| compound | symmetry | case | functional | remark | electronic density of states near the Fermi level (within about 0.4 eV) [states/eV per atom] |
|---|---|---|---|---|---|
| Ti3IrSi4 | Pm | Ag on the Ir site, 1 of 4 replaced | GGA-PBEsol | - | 0.548 |
| MnP-type PdSi | - | Ga on the Si site, 12.5% Ga substitution | GGA-PBEsol | - | 0.263 |
| Si4C | Cm | neutral vacant Si site (site 1 of 8), supercell of 30 atoms | r²SCAN | - | 0.166 |
| TiNbRu4Al2 | R-3m | neutral Ti antisite on the Nb site, supercell of 32 atoms | LDA | doubtful | 0.536 |
| ordered InP0.5Sb0.5 | R3m | Mg on the In site (next to 1 P and 3 Sb), 1 of 14 replaced | PW91 | - | 0.132 |
| Ag2CuSn | Pmm2 | Au on the Ag site (site 1 of 3), 25% Au substitution | r²SCAN | - | 0.271 |
| Cu2Se | Cmcm | - | PBE+D3(BJ)+SOC | - | 0.083 |
| TaPbSe2 | P-6m2 | - | SCAN | doubtful | 0.372 |